Computed values

* Sr3As4 (No. 43): r²SCAN+rVV10 magnetization M 0.0 μ_B/atom
* B2 VRu: DFT (PBE) magnetization M 0.3 μ_B/atom
* ThRh2B2C (I4/mmm): r2SCAN meta-GGA magnetization M 0.0 μ_B/atom
* CsCuTe (No. 63): HSEsol magnetization M 0.0 μ_B/atom